We ran DFT-HSE06 on interstitial O atom in the vicinity of the a-Al2O3/a-InGaZnO4 interface (at a depth of 5.0 Å in amorphous Al2O3 from interface 2, bonded to 2 Al + 1 O for q = 0 and to 3 Al for q = -2) (remark: one site in one model; shallow levels aren't counted) and found that its q(EF = E_VBM), a-InGaZnO4 is 0.00 e and its stable charge state at the CBM of amorphous InGaZnO4 is -2 e.
We ran one-shot HSE06 on r2SCAN+rVV10 orbitals and geometries on a freestanding (101)-oriented HfO2 thin film 8 cation layers thick, cut from the ferroelectric orthorhombic Pca2_1 phase (polar direction c, 36 Å² surface cell with 2 F⁻ attached to the positive face and 2 O exchanged for F on the negative face) (remark: not checked against measurements; it may have no barrier to the lower form; only metastable) and found that its Δ(E_vac − E_VBM) relative to the bare film (bulk VBM, mean of the two faces) is 0.38 eV.
When the reaction InBr2* + F* → In vacancy + InFBr2(g) at a top In atom (originally bonded to 3 O and 3 F) on In2O3(111) (bixbyite, Ia-3, fluorinated surface, 3.4 F/nm²) (1.78 nm^2 surface supercell) is calculated with ωB97M-V//r2SCAN+rVV10 (remark: not checked against measurements; a state may be metastable), the desorption energy (E_des) of the etch product is 6.02 eV.
We ran r2SCAN+rVV10 on the reaction In(CH3)3(g) → In(CH3)2* + CH3* (dissociative adsorption; In(CH3)2 goes to the P atom and CH3 to the In atom) at the two atoms of one dimer (bare In and bare P) on clean InP(001)-2×4 with mixed dimers (2.77 nm² cell) and found that its R(In-P) in the transition-state geometry, new bond is 2.66 angstrom, its R(C-In) in the transition-state geometry, new bond is 2.51 angstrom, its R(In-C) in the transition-state geometry, bond broken is 2.44 angstrom and its minimum possible magnitude of the imaginary frequency at the saddle point is 416 cm^-1.
When randomly placed Ir atoms on Al sites in Al3Ir (P6_3/mmc) (Al-site fraction 8%, overall site fraction 6.2/100, no phonons, direction-averaged) is calculated with r2SCAN + Kubo-Greenwood on PBEsol geometries (remark: not checked against measurements; the perfect host distorts too; many defects may have changed form on relaxing), the residual electrical resistivity is 182 μΩ·cm and the concentration-normalised residual resistivity of the defects is 29 μΩ cm per % of sites.
When single Cu adatom on a free-standing pristine 1T-ZrS2 monolayer is calculated with RPBE on r2SCAN+rVV10 geometries (remark: the same calculation in r2SCAN+rVV10 missed its lab check; may not be converged), the saddle-point energy for passing through, measured from the free-atom limit is 0.05 eV.
When polar orthorhombic (Pca21) HfO2 with Gd on 6.25% of the cation sites, Sc on 6.25% of the cation sites and compensating vacancies on 3.12% of the O sites (stress-free, one quasi-random Hf28Gd2Sc2O62 cell, uniform polarization reversal with oxygen crossing the cation planes, through Pbcm) is calculated with DFT-PBEsol (remark: not checked against measurements), the ferroelectric switching barrier is 160.5 meV per formula unit, the energy difference between the reversed and initial states at fixed dopant positions is -1.3 meV per formula unit and the c-axis spontaneous polarization, half the polarization change on switching is 69.2 μC cm⁻².
We ran HISS on C on Si's site next to Zn on Si's site in diamond cubic Si (Fd-3m) (net spin 2 μB at charge 0 and 1 μB at charge -1) (remark: the spin is unsure; such barriers missed their lab check, and real ones can be far lower) and found that its Marcus barrier for electron capture in charge state 0 is 0.64 eV and its hole capture barrier from Marcus theory (initial charge state -1) is 0.12 eV.
When the gas-phase ligand exchange Co(acac)2 + AlH3 → CoH(acac) + AlH2(acac) (acac: acetylacetonate) is calculated with PW6B95-D3(BJ)//ωB97X-D3(BJ) (remark: not checked against measurements; one step's saddle wasn't found in DFT), the transition-state enthalpy at 298 K (relative to the separated reactants, quartet path, step 2 of 2) is -122.9 kJ/mol.
We ran transition-state theory on r2SCAN+rVV10 (no better than guessing on published processes) on the initial uptake of tricarbonyl(trimethylenemethane)ruthenium after the inhibitor thiophene (100 Pa; a full layer wherever it stays) on bare TiN(100) versus amorphous SiO2 with 4.1 OH per nm² (precursor at 10 Pa) (remark: this method missed its lab check on sticking probabilities; first steps on ideal surfaces, not a film's selectivity; one patch of a glass that a learned potential made; the limits are for a further step that takes 1 s or no time; the reference surface relaxed to a lower form; the slab has a lower form; this approach missed its lab check on selectivity) and found that its lower bound on log₁₀(r_TiN(100)/r_SiO2) at 250 °C is 3.7, its lower bound on log₁₀(r_TiN(100)/r_SiO2) at 350 °C is -8.2, its upper estimate of the log10 relative uptake rate, TiN (100) versus SiO2, at 250 °C is 8.7 and its upper estimate of the log10 relative uptake rate, TiN (100) versus SiO2, at 350 °C is -4.9.
When SiMeCl3 adsorbed on bare Ru(0001) (coverage 0.99 per nm², reacted: split into SiCH3Cl2 (on Ru) and Cl (on Ru), 1 Si-Cl bond opened) is calculated with vdW-DF2 (remark: the same calculation in r2SCAN+rVV10 missed its lab check; other products may be lower), the ΔE_ads, reactive, from the gas phase (exothermic < 0) is -1.81 eV.
When gaseous Rh(SiH3)(CO)3 (name: tricarbonyl(silyl)rhodium) is calculated with ωB97X-D3(BJ), the distance between Rh and Si is 2.409 angstrom, the smallest rhodium–carbon internuclear separation (central atom to ligand) is 1.920 angstrom, the largest Rh–C separation between centre and ligand is 1.958 angstrom, the smallest C–Rh–C valence angle is 98 degrees, the θ_max(C–Rh–C) is 163 degrees and the smallest C–Rh–Si bond angle is 81 degrees.